Computed values

| formula | symmetry | theory | result |
|---|---|---|---|
| orthorhombic MoNiRh | Imm2 | r2SCAN | ε″ (interband, 3 eV) 33; ε″ (interband, 5 eV) 10 |
| monoclinic Sr2Pt2In3Sn | Cm | r2SCAN | ε″ (interband, 0.5 eV) 60; ε″ (interband, 0.75 eV) 39; ε″ (interband, 1 eV) 27; ε″ (interband, 1.25 eV) 20; ε″ (interband, 1.5 eV) 22; ε″ (interband, 2 eV) 15 |